DFT results

r²SCAN with HSE06's shift run on amorphous Si45Al35B20 oxynitride with 30% N (remark: a learned potential made the glass) finished: calculated Tauc gap = 5.31 eV, refractive index at 633 nm = 1.708
r²SCAN with HSE06's shift run on amorphous Zr50Pb25Ti25 oxide (remark: a learned potential made the glass) finished: calculated Tauc gap = 4.01 eV, refractive index at 633 nm = 2.270
r²SCAN+rVV10 run on amorphous Sb0.5Se0.45S0.05 (remark: a learned potential made the glass) finished: material density = 5.311 g/cc, elastic modulus = 20.8 GPa, average atomic coordination = 2.63, mean bond length = 2.689 Å, ΔE_form = -0.127 eV atom⁻¹
DFT (r2SCAN) run on amorphous Zn0.5W0.2Ge0.15Mg0.15O1.55 (remark: a learned potential made the glass) finished: εs = 12.8
r²SCAN+D3 run on amorphous Se0.381S0.264Sb0.24Ge0.115 (remark: a learned potential made the glass) finished: energy of formation per atom = -0.208 eV atom⁻¹
r²SCAN+rVV10 run on amorphous Zr80Bi20 oxide (remark: a learned potential made the glass) finished: material density = 6.266 g/cc, elastic modulus = 117 GPa, avg. CN of cations = 6.32, mean bond length = 2.165 Å, ΔE_form = -3.25 eV atom⁻¹
r²SCAN with HSE06's shift run on amorphous silicon oxynitride (N/(N+O) = 0.82) (remark: a learned potential made the glass) finished: calculated Tauc gap = 4.58 eV, refractive index at 633 nm = 1.963
r²SCAN+rVV10 run on amorphous Si88Zr12 oxide (remark: a learned potential made the glass) finished: material density = 2.443 g/cc, elastic modulus = 58.4 GPa, avg. CN of cations = 4.09, mean bond length = 1.672 Å, ΔE_form = -3.02 eV atom⁻¹
r²SCAN+rVV10 run on amorphous Zn₁₈.₅Ge₈.₁W₇.₄Si₃O₆₃ (remark: a learned potential made the glass) finished: material density = 5.258 g/cc, elastic modulus = 62.9 GPa, avg. CN of cations = 4.41, mean bond length = 1.877 Å, ΔE_form = -1.95 eV atom⁻¹
DFT (r2SCAN) run on amorphous Ge36Te50Se14 (remark: a learned potential made the glass) finished: εs = 21.2
DFT (r2SCAN) run on amorphous Ni0.5Ti0.28N0.22 (remark: a learned potential made the glass) finished: material density = 6.825 g/cc, average atomic coordination = 10.4, mean bond length = 2.481 Å, ΔE_form = -0.627 eV atom⁻¹
r²SCAN+rVV10 run on amorphous Si56Al23B21 oxynitride with 36% N (remark: a learned potential made the glass) finished: material density = 2.642 g/cc, elastic modulus = 127 GPa, avg. CN of cations = 3.88, mean bond length = 1.666 Å, ΔE_form = -2.18 eV atom⁻¹
hybrid DFT (HSE06) run on amorphous Se0.45As0.4Ga0.1Te0.05 (remark: a learned potential made the glass) finished: calculated bandgap energy with band tails omitted = 1.93 eV
DFT (r2SCAN) run on Mo0.61B0.26Al0.13 glass (remark: a learned potential made the glass) finished: material density = 8.123 g/cc, average atomic coordination = 11.8, mean bond length = 2.658 Å, ΔE_form = -0.0317 eV atom⁻¹
r²SCAN with HSE06's shift run on amorphous Sb40P15As10Te35 (remark: a learned potential made the glass) finished: refractive index at 1550 nm = 5.263
r²SCAN+D3 run on amorphous As31Ge19Se50 (remark: a learned potential made the glass) finished: energy of formation per atom = -0.0803 eV atom⁻¹
r²SCAN+rVV10 run on amorphous C0.53B0.47 (ρ = 2.710 g/cm³) (remark: a learned potential made the glass) finished: elastic modulus = 435 GPa, average atomic coordination = 4.15, mean bond length = 1.611 Å, ΔE_form = 0.400 eV atom⁻¹, pressure = 8.9 GPa
r²SCAN+rVV10 run on amorphous silicon aluminum yttrium oxynitride (Al/(Si+Al+Y) = 0.3, Y/(Si+Al+Y) = 0.08, N/(N+O) = 0.45) (remark: a learned potential made the glass) finished: material density = 3.090 g/cc, elastic modulus = 158 GPa, avg. CN of cations = 4.22, mean bond length = 1.811 Å, ΔE_form = -2.18 eV atom⁻¹
r²SCAN+rVV10 run on amorphous silicon boron aluminum oxynitride (B/(Si+B+Al) = 0.31, Al/(Si+B+Al) = 0.12, N/(N+O) = 0.15) (remark: a learned potential made the glass) finished: material density = 2.348 g/cc, elastic modulus = 77.5 GPa, avg. CN of cations = 3.71, mean bond length = 1.601 Å, ΔE_form = -2.52 eV atom⁻¹
r²SCAN with HSE06's shift run on amorphous Si0.5K0.3P0.12Na0.08O1.49 (remark: a learned potential made the glass) finished: calculated Tauc gap = 6.18 eV, refractive index at 633 nm = 1.477
r²SCAN with HSE06's shift run on amorphous Ga0.3Ge0.3W0.2Zn0.2O1.85 (remark: a learned potential made the glass) finished: calculated Tauc gap = 4.24 eV, refractive index at 633 nm = 1.826
r²SCAN with HSE06's shift run on amorphous Hf0.8La0.2O1.9 (remark: a learned potential made the glass) finished: calculated Tauc gap = 5.44 eV, refractive index at 633 nm = 2.089
DFT (r2SCAN) run on amorphous Si0.63La0.37O1.81 (remark: a learned potential made the glass) finished: εs = 10.7
r²SCAN with HSE06's shift run on amorphous Ti0.91Bi0.09O1.96 (remark: a learned potential made the glass) finished: calculated Tauc gap = 3.89 eV, refractive index at 633 nm = 2.446